Calculated properties

The ligand transfer F* + Ga(CH3)3 → CH3* + GaF(CH3)2, which hands CH3 to a top Al atom (originally bonded to 4 F and 2 O) on AlOF in amorphous form (1.39 nm² supercell) was studied in r2SCAN+rVV10 (remark: one site of one small amorphous model; the starting site has a lower form), where its Bader charge of the reacting Al atom at the transition state equals 2.59 e, its Bader charge of the reacting F atom at the transition state equals -0.88 e, its Bader charge of the reacting Ga atom at the transition state equals 1.40 e and its Bader charge of the reacting C atom at the transition state equals -0.73 e. Within r2SCAN+rVV10, the reaction MeOH → OMe* + H* (dissociative adsorption) on pristine AlN(10-10) surface (0.93 nm² supercell) is found to have a Bader charge of the reacting Al atom at the transition state of 2.51 e, a Bader charge of the reacting N atom at the transition state of -2.36 e, a Bader charge of the reacting O atom at the transition state of -1.31 e and a Bader charge of the reacting H atom at the transition state of 0.59 e.